DFT results

We ran r2SCAN+D3(BJ) on a neutral Li interstitial in trigonal HfSn2S6 [P-3m1] (36 atoms per supercell) and found that its largest atomic shift in the host crystal is 0.204 Å.

When a neutral vacancy on the Pd sublattice in tetragonal BaPd4BiP2 [P4/mmm] (32 atoms per supercell) is calculated with r2SCAN meta-GGA, the largest atomic shift in the host crystal is 0.331 Å.

When a neutral Li interstitial in Ta2Sn3Se10 [P-3m1] (45-atom cell) is calculated with r2SCAN+D3(BJ), the largest atomic shift in the host crystal is 0.147 Å.

We ran r2SCAN meta-GGA on a neutral Ge interstitial in orthorhombic Y4FeGe8 [Pmm2] (26 atoms per supercell) and found that its largest atomic shift in the host crystal is 0.321 Å.

We ran DFT (PBEsol) on a neutral Ga interstitial in hexagonal Mg14CrGa [P-6m2] (32 atoms per supercell) and found that its largest atomic shift in the host crystal is 0.690 Å.

We ran r2SCAN meta-GGA on a neutral C interstitial in LaPd2GaGe [P4/nmm] (30-atom cell) and found that its largest atomic shift in the host crystal is 0.153 Å.

We ran r2SCAN meta-GGA on a neutral vacancy on the Ga sublattice (next to 1 N) in trigonal Ga2AlN2P [P3m1] (24 atoms per supercell) and found that its largest atomic shift in the host crystal is 0.425 Å.

When a neutral Sr interstitial in trigonal SrMg5P4 [P-3m1] (40 atoms per supercell) is calculated with r2SCAN meta-GGA, the largest atomic shift in the host crystal is 0.775 Å.

When a neutral Cs interstitial in orthorhombic CsKCdSn [Amm2] (32 atoms per supercell) is calculated with r2SCAN meta-GGA, the largest atomic shift in the host crystal is 2.341 Å.

We ran DFT (PBEsol) on a neutral vacancy on the Si sublattice (site 10 of 13) in monoclinic Ge2Si13C [Cm] (32 atoms per supercell) and found that its largest atomic shift in the host crystal is 1.966 Å.

We ran r2SCAN meta-GGA on a neutral Au interstitial in SrAu10Zn2 [P-1] (26-atom cell) and found that its largest atomic shift in the host crystal is 0.485 Å.

We ran r2SCAN meta-GGA on a neutral vacancy on the Y sublattice in monoclinic Y2Fe2CSi2 [C2/m] (28 atoms per supercell) and found that its largest atomic shift in the host crystal is 0.166 Å.

When a neutral H interstitial in Hf2Ir5Pt [Pbam] (32-atom cell) is calculated with r2SCAN meta-GGA, the largest atomic shift in the host crystal is 0.040 Å.

When a neutral S interstitial in monoclinic CdZn5S5Se [Cm] (36 atoms per supercell) is calculated with HSE06 hybrid DFT, the largest atomic shift in the host crystal is 1.074 Å.

When a neutral C interstitial in monoclinic Mg6ZnGa [C2/m] (32 atoms per supercell) is calculated with r2SCAN meta-GGA, the largest atomic shift in the host crystal is 0.162 Å.

We ran DFT (PBEsol) on a neutral Ar interstitial in AuSb [Fm-3m] (32-atom cell) and found that its largest atomic shift in the host crystal is 2.569 Å.

We ran DFT (PBEsol) on a neutral S interstitial in monoclinic Ta2NbIn2S6 [C2] (33 atoms per supercell) and found that its largest atomic shift in the host crystal is 0.720 Å.

We ran r2SCAN meta-GGA on a neutral H interstitial in YHfSb [P4/nmm] (24-atom cell) and found that its largest atomic shift in the host crystal is 0.074 Å.

We ran r2SCAN meta-GGA on a neutral O interstitial in rhombohedral Ca3MnNiO6 [R-3c] (44 atoms per supercell) (remark: not the ground state) and found that its largest atomic shift in the host crystal is 1.045 Å.

We ran r2SCAN meta-GGA on a neutral N interstitial in tetragonal BaLaTi2O6 [P4/mmm] (30 atoms per supercell) and found that its largest atomic shift in the host crystal is 0.748 Å.

When a neutral O vacancy in Ba2CaFeO6 [Fm-3m] (30-atom cell) is calculated with r2SCAN meta-GGA, the largest atomic shift in the host crystal is 0.200 Å.

We ran r2SCAN meta-GGA on a neutral O interstitial in B-tantala (28 atoms per supercell) and found that its largest atomic shift in the host crystal is 0.722 Å.

We ran r2SCAN meta-GGA on a neutral He interstitial in KNa2P [Pmmn] (32-atom cell) and found that its largest atomic shift in the host crystal is 0.121 Å.

When a neutral N interstitial in tetragonal Y2MnNi4P3 [P-4m2] (40 atoms per supercell) is calculated with r2SCAN meta-GGA, the largest atomic shift in the host crystal is 0.433 Å.

When a neutral Fe interstitial in triclinic silica [P1] (48 atoms per supercell) is calculated with HSE06 hybrid DFT, the largest atomic shift in the host crystal is 0.058 Å.

We ran r2SCAN meta-GGA on a neutral Na interstitial in β-sodium azide (32 atoms per supercell) and found that its largest atomic shift in the host crystal is 0.258 Å.

When a neutral Ag interstitial in triclinic CaAu10Ag2 [P-1] (26 atoms per supercell) is calculated with r2SCAN meta-GGA, the largest atomic shift in the host crystal is 2.163 Å.

When a neutral H interstitial in tetragonal Mg5AgSn4 [P4/mmm] (40 atoms per supercell) is calculated with r2SCAN meta-GGA, the largest atomic shift in the host crystal is 0.219 Å.

When a neutral vacancy on the O sublattice (site 2 of 5) in monoclinic Y6TaNbO14 [C2/m] (44 atoms per supercell) is calculated with HSE06 hybrid DFT, the largest atomic shift in the host crystal is 0.463 Å.

We ran r2SCAN meta-GGA on a neutral O interstitial in MgPd14In [P4/mmm] (32-atom cell) and found that its largest atomic shift in the host crystal is 0.184 Å.

When a neutral Cu interstitial in tetragonal Ca2CuN2 [I4/mmm] (25 atoms per supercell) is calculated with r2SCAN meta-GGA, the largest atomic shift in the host crystal is 0.448 Å.

When a neutral O interstitial in monoclinic RbTaSBr4 [C2] (28 atoms per supercell) is calculated with r2SCAN+D3(BJ), the largest atomic shift in the host crystal is 1.123 Å.